Simulation summary

Compound & Case & Method & Remark & Charge state adopted at the electrode's Fermi energy [e] & Number of electrons transferred from the defect to the electrode (Bader) \\
\hline
an O vacancy in a stack of amorphous HfO2 between TiN(001) electrodes with 5.2 more O per nm² & 9.7 Å from the electrode's outer plane at interface 1, in the amorphous HfO2, at a site bonded to 4 Hf, 8.6×10¹³ per cm² & LAK & one site in one model; only metastable here & 2 & 0.67 \\